With mBEEF, we obtain for the (010) facet of NiV2O6 (Amm2) (t_film = 10.7 Å) a magnetic moment per atom of 0.22 Bohr magnetons per atom. Calculations on ordered ZrTe0.75Se0.25 (Pm) with HSE yield a cell volume per atom of 23.3 A^3/atom. Calculations on a ruthenium dopant on a germanium site in Bi2Ge3O9 (P63/m) (on 1 of 6 sublattice sites) with HSE (remark: doubtful: it includes the strain energy of another functional's geometry) yield an energy of substitution of 3.52 eV. With SevenNet-l3i5+D3(BJ) (machine-learned potential), we obtain for Sb substituting for S (site 1 of 3) in In5Ga3Se5S3 (P3m1) (1 in 9) an energy of substitution of 1.32 eV. Calculations on Lu4Rh7Ge6 (Im-3m) with MS1 yield a mean density of states in a window of roughly ±0.4 eV centred on E_F of 0.392 states/eV per atom. Calculations on MgMo2Ni2Rh (I4mm) with MACE-MPA-0 (machine-learned potential) yield a VRH shear modulus G of 73.54 GPa, a VRH-averaged elastic modulus E of 189.5 GPa, a max. Γ phonon freq. (computed cell) of 357.3 cm-1, a ΔE_mix vs. P4/mmm MgMo2Rh3 and P4/mmm MgMo2Ni3 of 4.291 meV/atom, a VRH Poisson's ratio of 0.288 and a speed of sound (longitudinal, polycrystalline) of 5.333 km s⁻¹. Calculations on a neutral cobalt vacancy in WCoNi2 (I-4m2) (32-atom cell, μ_i = μ_i(pure element)) with SevenNet-0 (machine-learned potential) yield a formation energy E_f of 1.79 eV. Calculations on the (010) facet of Pd3In2As (Cmc21) (t_film = 10.2 Å) with GGA-PBEsol yield a mean density of states in a window of roughly ±0.2 eV centred on E_F of 0.539 states/eV per atom. Calculations on ZnCdHgO3 (C2/m) with r²SCAN yield a cell volume per atom of 13.2 A^3/atom. Calculations on a neutral silver vacancy in Ti4CoAg (P4/mmm) (24-atom host supercell) with HSE yield a mean density of states in a window of roughly ±0.4 eV centred on E_F of 0.483 states/eV per atom, an electron spin polarization in an energy window around E_F of 16.22 %, a net spin magnetic moment per cell of 2.374 Bohr magnetons and a maximum site-projected spin moment of 1.563 Bohr magnetons. With HSE, we obtain for PuMn2Si2 (I4/mmm) a magnetic moment per atom of 2.37 Bohr magnetons per atom. Calculations on a neutral Ti vacancy (6-fold site) in Ti7Co6 (R-3m) (52-atom cell, Co-rich) with GGA-PBEsol yield a formation energy E_f of 1.70 eV. With r²SCAN, we obtain for the (10-10) facet of FeCo3Pd2 (P-3m1) (t_film = 4.5 Å) an E_surf of 1.89 J/m². Calculations on the (10-11) facet of Sc2Te3 (R-3c) (t_film = 8.9 Å) with SCAN+rVV10 yield a computed band-gap energy of 1.22 eV. Calculations on the (0001) facet of VPd3 (P63/mmc) (t_film = 6.6 Å) with MVS yield a computed band-gap energy of 0.00 eV. Calculations on a neutral gallium interstitial in Sr2AgGa3Ge4 (P-4m2) (30-atom cell, μ_i = μ_i(pure element)) with BEEF-vdW (remark: doubtful: it includes the strain energy of another functional's geometry) yield a formation energy E_f of 1.91 eV.